DFT results

crystal & space group & theory & remark & result \\
\hline
PdFeNa2F7 & Imma & r2SCAN+U & - & largest atomic moment 4.05 μB; magnetisation 0.24 T; lead of parallel spins over the best other order -70.2 meV per magnetic atom \\
Ni3GeS5 & R-3m & r2SCAN+rVV10 & the magnetic order is undecided & largest atomic moment 1.36 μB; magnetisation 0.00 T \\
CrMo4TiZr2N3 & P4/mmm & r²SCAN & the magnetic order is undecided & largest atomic moment 1.87 μB; magnetisation 0.00 T; size of the spin polarisation at Fermi level 0.00 %; lead of parallel spins over the best other order -3 meV per magnetic atom \\
SrFe2O5 & Pmc21 & r2SCAN+U & - & largest atomic moment 3.37 μB; lead of parallel spins over the best other order -16 meV per magnetic atom \\